We ran LAK on r2SCAN geometries on a Zn atom (bonded to 4 O at 1.89 to 2.03 Å) in low-density a-InGaZnO4 (ρ = 4.75 g/cm³) (sample 2, generated by quenching, no defect introduced) (remark: such values missed their lab check; a learned potential made the glass; the sign means little, as η is near 1) and found that its quadrupole coupling C_Q of ⁶⁷Zn is -19.3 MHz.